An O atom (bonded to 1 In, 2 Ga and 1 Zn at 1.92 to 2.15 Å) in a-In–Ga–Zn–O with cation ratio In:Ga:Zn = 1:2:1 (undefected host, quenched structure no. 8) was studied in LAK on r2SCAN geometries (remark: such values missed their lab check; a learned potential made the glass; the sign means little, as η is near 1), where its ¹⁷O quadrupolar coupling constant C_Q equals -1.47 MHz.
Within HSE06 on r2SCAN geometries, an O atom (bonded to 3 Ga; 3.49 Å from the defect) at interstitial H (charge +1; as a hydroxyl; nearest metals Ga at 2.3 Å, Zn at 2.4 Å, Zn at 2.4 Å, Ga at 2.7 Å and Zn at 2.7 Å) in a-In–Ga–Zn–O with cation ratio In:Ga:Zn = 1:3:2 (remark: such values missed their lab check; a learned potential made the glass) is found to have a ¹⁷O quadrupolar coupling constant C_Q of 5.91 MHz.
An O atom (neighbours Zn at 1.92 Å (which has 4 O), Zn at 1.96 Å (3 O), In at 2.12 Å (5 O), Zn at 2.27 Å (3 O); 2.71 Å from the defect) at interstitial H (charge -1; as H on metal; nearest metals Zn at 1.6 Å, Zn at 1.7 Å, In at 3.0 Å, Zn at 3.0 Å and In at 3.1 Å) in amorphous In-Zn oxide (In:Zn = 1:3) was studied in HSE06 on r2SCAN geometries (remark: such values missed their lab check; a learned potential made the glass; the structure isn't a minimum in HSE06; usually not the lowest form at this charge), where its ¹⁷O quadrupolar coupling constant C_Q equals 3.81 MHz and its asymmetry η$_{Q}$ of the quadrupole coupling tensor equals 0.54.
Within LAK on r2SCAN geometries, an O atom (bonded to 3 In; 3.81 Å from the defect) at an O vacancy (charge +2; the missing O was bonded to 2 In and 1 Zn; nearest metals In at 2.1 Å, Zn at 2.4 Å, In at 3.0 Å, Zn at 3.0 Å and In at 3.2 Å) in amorphous In-Zn mixed oxide with a molar In-to-Zn ratio of 2:1 (remark: such values missed their lab check; a learned potential made the glass; includes a lasting rearrangement of the glass) is found to have a ¹⁷O quadrupolar coupling constant C_Q of 2.60 MHz.
An O atom (bonded to 3 In and 1 Zn; 3.17 Å from the defect) at an O vacancy holding two H (charge +2; as one H on metal and a hydroxyl; the missing O was bonded to 3 In and 1 Zn; nearest metals Zn at 1.8 Å, In at 2.2 Å, In at 2.3 Å, In at 2.8 Å and In at 3.0 Å) in amorphous In-Zn mixed oxide with a molar In-to-Zn ratio of 1:1 was studied in HSE06 on r2SCAN geometries (remark: such values missed their lab check; a learned potential made the glass; the sign means little, as η is near 1), where its ¹⁷O quadrupolar coupling constant C_Q equals 2.14 MHz.
An O atom (bonded to 2 Ga and 1 Zn; 2.55 Å from the defect) at an O vacancy holding one H (charge +1; as H on metal; the missing O was bonded to 3 Ga and 1 Zn; nearest metals Ga at 1.7 Å, Ga at 2.1 Å, Ga at 2.3 Å, Zn at 2.8 Å and Ga at 3.5 Å) in amorphous Ga-Zn oxide (Ga:Zn = 5:1) was studied in r²SCAN (remark: such values missed their lab check; a learned potential made the glass), where its ¹⁷O quadrupolar coupling constant C_Q equals 4.90 MHz and its asymmetry η$_{Q}$ of the quadrupole coupling tensor equals 0.72.
Within r²SCAN, an O atom (bonded to 1 In and 2 Ga; to 2 In and 2 Ga without the defect; 2.84 Å from the defect) at interstitial H (charge -1; as a hydroxyl; nearest metals Ga at 2.4 Å, In at 2.6 Å, Ga at 2.8 Å, In at 3.0 Å and In at 3.1 Å) in amorphous In-Ga mixed oxide with a molar In-to-Ga ratio of 2:1 (remark: such values missed their lab check; a learned potential made the glass; metals trap two of the electrons, and in HSE06 such forms are almost never as stable as charge +1) is found to have a ¹⁷O quadrupolar coupling constant C_Q of 4.54 MHz and an asymmetry η$_{Q}$ of the quadrupole coupling tensor of 0.70.
Within r2SCAN with semicore states, an O atom (bonded to 2 Ga and 1 Zn at 1.84 to 2.02 Å) in amorphous Ga-Zn mixed oxide with a molar Ga-to-Zn ratio of 1:1 (undefected host, quenched structure no. 5) (remark: such values missed their lab check; a learned potential made the glass) is found to have a ¹⁷O quadrupolar coupling constant C_Q of 5.42 MHz.
An O atom (bonded to 1 In and 2 Ga; 2.77 Å from the defect) at an O vacancy holding two H (charge 0; as two H on metals; the missing O was bonded to 1 In and 2 Ga; nearest metals Ga at 2.0 Å, Ga at 2.2 Å, In at 2.3 Å, Ga at 2.8 Å and Ga at 3.5 Å) in amorphous In-Ga mixed oxide with a molar In-to-Ga ratio of 1:2 was studied in HSE06 on r2SCAN geometries (remark: such values missed their lab check; a learned potential made the glass), where its ¹⁷O quadrupolar coupling constant C_Q equals 4.94 MHz.
An O atom (bonded to 3 Ga; 2.70 Å from the defect) at an O vacancy (charge 0; the missing O was bonded to 3 Ga; nearest metals Ga at 1.6 Å, Ga at 1.8 Å, Ga at 2.1 Å, Ga at 3.1 Å and Ga at 3.3 Å) in amorphous Ga2O3 was studied in LAK on r2SCAN geometries (remark: such values missed their lab check; a learned potential made the glass), where its ¹⁷O quadrupolar coupling constant C_Q equals 5.55 MHz.
An O atom (bonded to 4 In; 3.35 Å from the defect) at an O vacancy with one H 3.8 Å away (charge -1; as H on metal; the missing O was bonded to 3 In; the metals nearest to the vacant site are In at 1.8 Å, In at 1.9 Å, In at 2.2 Å, In at 3.5 Å and In at 3.5 Å) in In$_{2}$O$_{3}$ (amorphous) was studied in LAK on r2SCAN geometries (remark: such values missed their lab check; a learned potential made the glass; it may ionize in a larger cell; metals trap two of the electrons, and in HSE06 such forms are almost never as stable as charge +1), where its ¹⁷O quadrupolar coupling constant C_Q equals 2.03 MHz.
Within HSE06 on r2SCAN geometries, an O atom (neighbours Ga at 1.84 Å (which has 4 O), Ga at 1.85 Å (4 O), Zn at 2.06 Å (5 O); H at 2.27 Å; 2.27 Å from the defect) at an O vacancy with one H 2.9 Å away (charge -1; as H on metal; the missing O was bonded to 3 In; the metals nearest to the vacant site are In at 1.9 Å, In at 1.9 Å, In at 2.0 Å, Zn at 2.9 Å and Ga at 3.5 Å) in amorphous InGaZnO$_{4}$ cooled from the melt at 3 K/ps (remark: such values missed their lab check; a learned potential made the glass; metals trap two of the electrons, and in HSE06 such forms are almost never as stable as charge +1; includes a lasting rearrangement of the glass) is found to have a ¹⁷O quadrupolar coupling constant C_Q of -3.83 MHz and an asymmetry η$_{Q}$ of the quadrupole coupling tensor of 0.76.
Within LAK on r2SCAN geometries, an O atom (bonded to 2 In and 1 Ga; 3.30 Å from the defect) at an O vacancy (charge +2; the missing O was bonded to 3 In and 1 Zn; nearest metals In at 2.2 Å, In at 2.4 Å, Zn at 2.7 Å, In at 2.7 Å and Zn at 2.9 Å) in a-In–Ga–Zn–O with cation ratio In:Ga:Zn = 3:1:1 (remark: such values missed their lab check; a learned potential made the glass) is found to have a ¹⁷O quadrupolar coupling constant C_Q of 5.15 MHz.
An O atom (bonded to 2 Ga and 1 Zn at 1.79 to 1.96 Å) in amorphous Ga-Zn mixed oxide with a molar Ga-to-Zn ratio of 2:1 (undefected host, quenched structure no. 3) was studied in LAK on r2SCAN geometries (remark: such values missed their lab check; a learned potential made the glass; the sign means little, as η is near 1), where its ¹⁷O quadrupolar coupling constant C_Q equals -4.09 MHz.
An O atom (bonded to 2 Ga and 1 Zn; 2.96 Å from the defect) at interstitial H (charge -1; as H on metal; nearest metals Zn at 1.6 Å, Zn at 1.8 Å, Zn at 2.6 Å, Ga at 2.9 Å and Ga at 3.4 Å) in amorphous In-Ga-Zn oxide (In:Ga:Zn = 1:3:6) was studied in HSE06 on r2SCAN geometries (remark: such values missed their lab check; a learned potential made the glass; usually not the lowest form at this charge; includes a lasting rearrangement of the glass; the sign means little, as η is near 1), where its ¹⁷O quadrupolar coupling constant C_Q equals 4.13 MHz.
An O atom (bonded to 2 In and 1 Ga at 1.85 to 2.22 Å) in amorphous In-Ga oxide (In:Ga = 1:1) (defect-free, quenched sample 7) was studied in r2SCAN with semicore states (remark: such values missed their lab check; a learned potential made the glass), where its ¹⁷O quadrupolar coupling constant C_Q equals 4.55 MHz.